Simulation summary

At the DFT-r2SCAN level, Cu2HfTeSeS (C2/m) (at 300 K) shows a frequency below which heat is carried (50%) of 30 cm-1 and a frequency below which heat is carried (90%) of 71 cm-1. At the DFT-r2SCAN level, NaErS2 (R-3m) (at 300 K) shows a frequency below which heat is carried (50%) of 68 cm-1 and a frequency below which heat is carried (90%) of 136 cm-1. According to r2SCAN+rVV10, tetragonal Ba4BiSbO (I4mm) (at 600 kelvin) has a frequency below which heat is carried (50%) of 32 cm-1 and a frequency below which heat is carried (90%) of 114 cm-1. According to DFT-r2SCAN, skutterudite CoAs3 (Im-3) (at 300 K) has a frequency below which heat is carried (50%) of 72 cm-1 and a frequency below which heat is carried (90%) of 182 cm-1. At the r2SCAN+U level, In3CrO6 (R-3) (at 300 K) shows a frequency below which heat is carried (50%) of 56 cm-1 and a frequency below which heat is carried (90%) of 117 cm-1. At the DFT-r2SCAN level, tetragonal Ba2SnO2Se2 (I4/mmm) (at 300 kelvin) shows a frequency below which heat is carried (50%) of 42 cm-1 and a frequency below which heat is carried (90%) of 120 cm-1. According to r2SCAN+rVV10, tetragonal Ag2MnGeTe4 (I-42m) (at 300 kelvin) has a frequency below which heat is carried (50%) of 23 cm-1 and a frequency below which heat is carried (90%) of 77 cm-1. According to DFT-r2SCAN, rhombohedral Ba7Ge(BO3)6 (R-3) (at 600 kelvin) has a frequency below which heat is carried (50%) of 39 cm-1 and a frequency below which heat is carried (90%) of 150 cm-1.